{"compound": "Σ = 19 (331) rhodium grain boundary with a substitutional fluorine solute on the expanded site", "method": "r2SCAN (our DFT code, on a learned potential's structure, grain ang: 16, mesh ang: 32, relaxed ang: 11)", "E_seg per defect [eV]": -2.44, "grain boundary energy [J m-2]": -1.17}
{"compound": "oxygen on a monolayer of Ir on Pt(111) at -3% strain", "method": "r2SCAN (VASP, free layers: 2, k points: 12, layers: 6)", "adsorption energy of oxygen at a coverage of 1/4 ML [eV]": -2.15, "differential O adsorption energy from 1/4 to 1/2 ML [eV]": -1.59}
{"compound": "insertion of GaH into the H3CH2Si–NH2 bond", "method": "ωB97M-V (Psi4)", "E(TS) − E(separated reactants) for insertion [kJ/mol]": 83.43}
{"compound": "Si migration along the O–Si⁴⁺–NH path (NH substituting for O) at the Si(001)/SiO2 interface (model A, around site 19, Si–O–Si angles of 144° and 155°)", "method": "HSE", "formation energy E_f relative to the atom in bulk crystalline Si [eV]": 2.73, "reaction energy ΔE for the diffusion step [eV]": 0.830, "activation energy for migration [eV]": 1.98}
{"compound": "sample 1 of the contact of amorphous Pt0.50Si0.50 on silicon with Si replaced by Sb at plane 1, site 1 (4 Si neighbours)", "method": "HSE06+SOC", "energy of segregation from the bulk [eV]": -1.08, "change in n-type Schottky barrier height [eV]": -0.355}
{"compound": "sample 3 of the contact of amorphous Ni0.50Si0.50 on silicon with Si replaced by Sb at plane 3, site 1 (4 Si neighbours)", "method": "r2SCAN (VASP, unrelaxed, k points: 8, spin orbit: False)", "energy of segregation from the bulk [eV]": -0.52, "change in n-type Schottky barrier height [eV]": -0.869}
{"compound": "chemisorbed oxygen on Ir(111) with +6.5% lattice strain", "method": "BEEF-vdW (VASP, free layers: 2, k points: 12, layers: 4)", "adsorption energy of oxygen at a coverage of 1/4 ML [eV]": -2.17, "work function change at 1/4 ML [eV]": -0.03}
{"compound": "Al for Ge in the film (site 6, with 7 Ti and 2 Si as neighbours) at a contact of amorphous Ti0.62(Si,Ge)0.38 on Si0.5Ge0.5, sample 4", "method": "HSE06 (VASP, unrelaxed, k points: 2)", "energy of segregation from the bulk [eV]": -0.23, "change in n-type Schottky barrier height [eV]": 0.000}
{"compound": "Σ27(115) CSL boundary in iridium with interstice 1 occupied by P and interstice 3 by H", "method": "r²SCAN", "E_seg per defect [eV]": -1.93, "grain boundary energy [J m-2]": 0.0600, "grain boundary expansion [angstrom]": 0.711, "specific grain boundary resistance [fΩ m²]": 0.591}
{"compound": "H2(H3SiO)Si-OSiF3", "method": "CCSD(T) at the basis limit", "energy of reaction with the CF radical [eV]": -1.005}
{"compound": "As_Si at the a-Ti0.62(Si,Ge)0.38/Si0.5Ge0.5 contact (sample 3, plane 1, site 1, neighbors: 3 Ti, 2 Ge, 1 Si)", "method": "r2SCAN (VASP, unrelaxed)", "energy of segregation from the bulk [eV]": -1.31, "change in n-type Schottky barrier height [eV]": -0.175}
{"compound": "Σ5(210) Cu GB with S_i at site 1 and S_Cu at the loose site", "method": "r2SCAN (our DFT code, on a learned potential's structure, grain ang: 15, mesh ang: 32, relaxed ang: 10)", "E_seg per defect [eV]": -1.30}
{"compound": "sample 14 of the contact of amorphous Ti0.50Si0.50 on silicon with Si replaced by As at plane 5, site 4 (4 Si neighbours)", "method": "r²SCAN", "change in volume relative to the undoped structure [Å^3]": 3.65, "residual energy following removal of the dopant impurity [eV]": 0.00070, "unrecovered volume change after removing the dopant (magnitude) [Å^3]": 0.18}
{"compound": "Σ9(114) Mo GB co-doped with C at interstitial position 3 and S replacing the Mo atom with the small local volume", "method": "r²SCAN", "grain boundary expansion [angstrom]": 1.07, "specific grain boundary resistance [fΩ m²]": 1.562}
{"compound": "B-doped a-Ti0.50Si0.50/Si contact (wide-cell sample 1, dopant on Si site 1 in plane 4, with 4 Si neighbors)", "method": "r2SCAN (VASP, unrelaxed, cells: 2)", "energy of segregation from the bulk [eV]": -0.78, "change in n-type Schottky barrier height [eV]": 0.297}
{"compound": "As migration path Ge(on Si3+)-NH(on O)-Si4+ (SiO2/Si(111) interface, model A, across #33, Si-O-Si 149 deg, strain ε = -2.5%)", "method": "HSE", "formation energy E_f relative to the atom in bulk crystalline Si [eV]": 2.66, "reaction energy ΔE for the diffusion step [eV]": 1.05}
{"compound": "Sn dopant occupying Si site 3 in plane 1 of an amorphous Ti0.50Si0.50 contact to Si (4 Ti and 2 Si nearest neighbors, sample 7)", "method": "HSE06+SOC", "energy of segregation from the bulk [eV]": -0.01, "change in n-type Schottky barrier height [eV]": -0.016}
{"compound": "Si³⁺–O–C migration path of Si (C-substituted Si⁴⁺ site) in Si(110)–SiO2 interface structure D strained by +4.0% (across 32, θ(Si–O–Si) = 178°)", "method": "HSE", "formation energy E_f relative to the atom in bulk crystalline Si [eV]": 2.48, "reaction energy ΔE for the diffusion step [eV]": -1.67}
{"compound": "O/Zr(0001) after exposure to 31 L of O2 at 400 K", "method": "the mean of r2SCAN and BEEF-vdW", "remark": "a bulk oxide is more stable", "E_ad of the most recently adsorbed O atoms [eV]": -4.82, "⟨E_ads(O)⟩ [eV]": -5.73}
{"compound": "Σ11(332) grain boundary in Mo with a vacancy at its most open atomic site", "method": "r2SCAN (VASP, on a learned potential's structure, cutoff ev: 450, mesh ang: 32, semicore: True)", "E_seg per defect [eV]": -3.03}
{"compound": "Al for Si in plane 2 (site 1, with 4 Si as neighbours) at a contact of amorphous Ti0.50Si0.50 on Si, sample 23", "method": "r²SCAN", "change in volume relative to the undoped structure [Å^3]": 0.847, "residual energy following removal of the dopant impurity [eV]": 0.00016, "unrecovered volume change after removing the dopant (magnitude) [Å^3]": 0.016}
{"compound": "P jump along Ge–O–Si³⁺ in Si(111)/SiO2 interface model A (Ge replacing Si³⁺, across 36, Si–O–Si bond angle of 152°)", "method": "HSE06 (CP2K, on relaxed structures, arrangements: 3, mesh: 1, spin orbit: False)", "formation energy E_f relative to the atom in bulk crystalline Si [eV]": 2.06}
{"compound": "Li diffusion (q = +1) via O-Si⁴⁺-O around site 21 in thick SiO2/Si(001) interface model D (Si-O-Si bond angles of 135° and 130°)", "method": "r2SCAN (CP2K, relaxed, mesh: 1)", "formation energy referenced to the atom in crystalline Si and the host in the same charge state [eV]": -2.57}
{"compound": "Si diffusion jump via O-Sn-O, with Sn occupying the Si⁴⁺ site, in SiO2/Si(110) interface model B (around site 9, ∠Si-O-Si = 130° and 122°)", "method": "r2SCAN (VASP, relaxed, arrangements: 3, force limit: 0.015, spin orbit: False)", "reaction energy ΔE for the diffusion step [eV]": -2.32}
{"compound": "P dopant occupying Ge site 3 in plane 1 of an amorphous Ti0.50Ge0.50 contact to Ge (2 Ti and 3 Ge nearest neighbors, sample 1)", "method": "r²SCAN", "change in volume relative to the undoped structure [Å^3]": -3.06, "residual energy following removal of the dopant impurity [eV]": -0.00035, "unrecovered volume change after removing the dopant (magnitude) [Å^3]": 0.049}
{"compound": "oxygen on Ni(111) at +5% strain", "method": "the mean of r2SCAN and BEEF-vdW", "adsorption energy of oxygen at a coverage of 1/4 ML [eV]": -2.58, "layer inversion energy for the two outermost layers under adsorbed oxygen [eV atom⁻¹]": 0.00}
{"compound": "a Σ3(111) grain boundary in Mo with S in hole 1 and S in hole 3", "method": "r2SCAN (our DFT code, on a learned potential's structure, mesh ang: 32)", "E_seg per defect [eV]": -2.21}
{"compound": "O–Si(IV)–O diffusion step for germanium at the model D interface between Si(110) and SiO2 (around site 25, with Si–O–Si angles of 141° and 127°)", "method": "HSE06 (CP2K, on relaxed structures)", "reaction energy ΔE for the diffusion step [eV]": 1.24}
{"compound": "molecule with the structural formula HF2Si-OSiF3", "method": "CCSD(T) (Psi4, basis: def2-TZVPD)", "energy of reaction with the CF radical [eV]": -1.044}
{"compound": "P dopant occupying void site 3, surrounded by 1 Ti and 4 Si atoms, in the film of amorphous-Ti0.50Si0.50-on-Si contact sample 6", "method": "r2SCAN (VASP, unrelaxed, k points: 4)", "energy of segregation from the bulk [eV]": 2.07, "change in n-type Schottky barrier height [eV]": -0.014}
{"compound": "oxygen on a monolayer of Re on Ir on Re(0001)", "method": "the mean of r2SCAN and BEEF-vdW", "adsorption energy of oxygen at a coverage of 1/4 ML [eV]": -3.57, "work function change at 1/4 ML [eV]": -0.10, "layer inversion energy for the two outermost layers under adsorbed oxygen [eV atom⁻¹]": 0.57}
{"compound": "chemisorbed oxygen on Cu(111) with +2% lattice strain", "method": "r2SCAN (VASP, four layers)", "adsorption energy of oxygen at a coverage of 1/4 ML [eV]": -1.81, "ν(O–surface) at 1/4 ML coverage [cm⁻¹]": 458}